When the (010) surface of orpiment (As2S3) [P21/c] is calculated with r²SCAN+rVV10, the ionization energy is 6.03 eV.